Q: What does r2SCAN meta-GGA give for BaPbZr2O6 (Pmm2)?
A: The theoretical band gap is 3.9 eV.